First-principles data

Sc3CdC2 [P63/mmc] by DFT (r2SCAN) => density ρ 4.37 g/cm³, decomposition energy ΔE$_d$ (compound minus competing phases) 12 meV per atom, cohesive energy per atom 5.27 eV/atom, total DOS at the Fermi energy 0.31 per eV per atom
PdRh$_2$Nb$_4$Se$_{12}$ [No. 12] by r2SCAN+rVV10 => density ρ 6.50 g/cm³, decomposition energy ΔE$_d$ (compound minus competing phases) -28 meV per atom, cohesive energy per atom 4.84 eV/atom, total DOS at the Fermi energy 0.05 per eV per atom
BaTm$_2$O$_4$ [No. 63] by DFT (r2SCAN) => density ρ 8.47 g/cm³, decomposition energy ΔE$_d$ (compound minus competing phases) 48 meV per atom
Sc$_6$Cd$_5$Al [No. 65] by DFT (r2SCAN) => density ρ 5.55 g/cm³, decomposition energy ΔE$_d$ (compound minus competing phases) 4 meV per atom, cohesive energy per atom 3.10 eV/atom, total DOS at the Fermi energy 0.83 per eV per atom
Al$_7$TiW$_{12}$O$_{48}$ [No. 1] by DFT (r2SCAN) => density ρ 5.04 g/cm³, decomposition energy ΔE$_d$ (compound minus competing phases) 27 meV per atom, cohesive energy per atom 6.44 eV/atom
Pb3FeSn12Te16 [R3m] by r2SCAN+rVV10 => density ρ 6.81 g/cm³, decomposition energy ΔE$_d$ (compound minus competing phases) 29 meV per atom, cohesive energy per atom 3.28 eV/atom, total DOS at the Fermi energy 0.00 per eV per atom
Y$_2$GeTe$_4$ [No. 227] by r2SCAN+rVV10 => density ρ 5.09 g/cm³, decomposition energy ΔE$_d$ (compound minus competing phases) 101 meV per atom, cohesive energy per atom 4.36 eV/atom
1T-chromium ditelluride by r2SCAN+rVV10 => density ρ 6.54 g/cm³, decomposition energy ΔE$_d$ (compound minus competing phases) 18 meV per atom, cohesive energy per atom 3.28 eV/atom, total DOS at the Fermi energy 0.43 per eV per atom